## TiW3 [C2/m, No. 12]
r2SCAN results
V/N: 15.9 Å^3/atom